Bi2BeK4 (R-3m) by Slack's formula on r2SCAN+rVV10's elastic constants → lattice thermal conductivity at room temperature from the Slack model 0.3 W/m-K